First-principles data

Calculations on an O atom (bonded to 2 In and 1 Ga; to 2 In and 2 Ga without the defect; 3.52 Å from the defect) at an O vacancy holding one H (charge -1; as H on metal; the missing O was bonded to 4 In; nearest metals In at 2.0 Å, In at 2.1 Å, In at 2.2 Å, In at 2.8 Å and Ga at 3.3 Å) in amorphous oxide of In and Ga in the atomic ratio 1:2 with LAK on r²SCAN geometries (remark: such values missed their lab check; a learned potential made the glass; metals trap two of the electrons, and in HSE06 such forms are almost never as stable as charge +1) yield a C_Q (e²qQ/h) of ¹⁷O of 4.61 MHz.